Computed values

At the DFT (r2SCAN) level, intermetallic Mo3Ag (P2/m, no. 10) shows a density of states N(E) averaged over approximately EF ± 0.2 eV of 0.731 states/eV per atom and a mean Fermi speed of 4.080 10⁵ m/s.

According to WC, β-MoB (Cmcm, no. 63) (+1% (010) biaxial strain, out-of-plane dimension fixed) has a density of states N(E) averaged over approximately EF ± 0.2 eV of 0.464 states/eV per atom and a mean Fermi speed of 5.651 10⁵ m/s.

According to r²SCAN+rVV10, intermetallic NiAl2 (P2_1/m, no. 11) has a density of states N(E) averaged over approximately EF ± 0.2 eV of 0.429 states/eV per atom, a free-carrier plasma energy averaged over all directions of 4.532 eV and an orientation-averaged ρλ product of 12.79 10⁻¹⁶ Ω m².

At the DFT (LDA) level, intermetallic PtAgCu2 (Fm-3m, no. 225) shows a density of states N(E) averaged over approximately EF ± 0.2 eV of 0.292 states/eV per atom and a mean Fermi speed of 8.176 10⁵ m/s.

At the DFT (LDA) level, TaTiSi (tantalum titanium silicide) (Fmmm, no. 69) shows a density of states N(E) averaged over approximately EF ± 0.2 eV of 0.660 states/eV per atom.

According to DFT (LDA), Co3Al2Ge2 (Immm) has a density of states N(E) averaged over approximately EF ± 0.2 eV of 0.480 states/eV per atom.

At the WC level, CaRh3SiGe (P-6m2) (remark: doubtful) shows a density of states N(E) averaged over approximately EF ± 0.2 eV of 0.301 states/eV per atom.

At the DFT-PBEsol level, TiCoCuAl (Pmm2) shows a density of states N(E) averaged over approximately EF ± 0.2 eV of 0.734 states/eV per atom, a mean Fermi speed of 3.195 10⁵ m/s, a free-carrier plasma energy averaged over all directions of 4.207 eV and an orientation-averaged ρλ product of 9.748 10⁻¹⁶ Ω m².